Calculated properties

crystal  symmetry  case  observed  method  remark  result
silicon(IV) oxide  P6₂22, hexagonal  +2% (11-20) biaxial strain, out-of-plane dimension fixed  -  DFT-PBE  -  strain energy per atom 10.09 meV atom⁻¹; average in-plane stress (tensile positive) 5.762 GPa
gamma-trisilicon tetranitride  Fd-3m, cubic  -  band gap = 4.8 eV (c (cubic))  PBE+D3  -  theoretical bandgap energy 3.36 eV
ordered Ba₀.₅Sr₀.₅O₁₀  P422, tetragonal  uniaxial strain ε = -1% along [110]  -  PBE+D3(BJ)  -  average lateral strain 0.357 %
W3MoS7Se  P3m1  -1% uniaxial strain along [1-100]  -  DFT-r2SCAN  -  hole eff. mass (directional harmonic avg.) 0.822 m_0
HfN  P63/mmc  -  -  DFT-r2SCAN  -  average DOS within approximately ±0.2 eV of the Fermi level 0.248 states/eV per atom
ZnSnO₂  Pm, monoclinic  -  -  BLYP  -  K0 78 GPa
SnGeTi₂O₈  Pmmm, orthorhombic  uniaxial strain ε = +0.8% along [001]  -  DFT-PBE  -  me* 0.47 m_0
ordered Mg₀.₅Zn₀.₅O  Cm, monoclinic  -  -  rigid-ion Morse (force field)  -  Hill shear modulus 34.08 GPa; E_VRH 94.22 GPa
CsCl-type TiFe  -  +3.6% (001) biaxial strain, out-of-plane dimension fixed  -  DFT-PBE  -  lowest zone-centre optic mode frequency (negative when imaginary) 207.0 1/cm
TaWN2  Pmm2  Pmm2 order with 17% unlike pairs  -  PET-MAD-S 1.6 (machine-learned potential)  -  E_rel (reference: Pmm2 ordering, 33% unlike pairs) -1.457 meV atom⁻¹
NaLiTa2O6  R3  +3% uniaxial strain along [1-100], other dimensions held  -  DFT-PBEsol  doubtful: the k-points may have missed a band edge, or a crossing of bands  hole eff. mass (directional harmonic avg.) 2.916 m_0
Zr₂NSe  P4/mmm, tetragonal  -  -  SevenNet-0 (machine-learned potential)  -  volume 16.3 A^3/atom